Calculations on MoOI4 on the (321) surface of molybdenum with detailed balance with unit sticking on rev-vdW-DF2 (remark: this method missed its lab check on binding energies; some starts fell apart, so it may be short-lived) yield a log10 k_des(200 °C) in s⁻¹ of -71.2, a log10 k_des(300 °C) in s⁻¹ of -55.6 and a log10 k_des(400 °C) in s⁻¹ of -44.7.
With detailed balance with unit sticking on r2SCAN+rVV10//rev-vdW-DF2, we obtain for CH3I on the (0001) surface of ruthenium (remark: the same calculation in rev-vdW-DF2 missed its lab check on binding energies) a log10 k_des(200 °C) in s⁻¹ of -0.1, a log10 k_des(300 °C) in s⁻¹ of 2.5 and a log10 k_des(400 °C) in s⁻¹ of 4.3.